Simulation summary

| formula | space group | theory | volume per atom [Å3/atom] |
|---|---|---|---|
| S₂Se₂SnZr | P2/m | DFT-LDA | 23.0 |
| PtSeTe | P3m1 | PBE+D3(BJ) | 21.8 |
| VMnP (vanadium manganese phosphide) | P4/nmm | MACE-MPA-0 (machine-learned potential) | 11.8 |
| Zr2GeSi3O12 | P2 | DFT (PBEsol) | 15.0 |
| SnGeSi4 | C2221 | GFN1-xTB (tight binding) | 23.7 |
| ordered Sc₀.₃₇₅In₀.₃₇₅Al₀.₁₂₅Ga₀.₁₂₅N | Cm | DFT-LDA | 10.9 |
| ordered Mg₀.₂Cd₀.₈Te | Imm2 | DFT (PBE) | 36.0 |
| Ti-W-Cu compound Ti₃WCu₄ | I4mm | DFT (PBE) | 14.3 |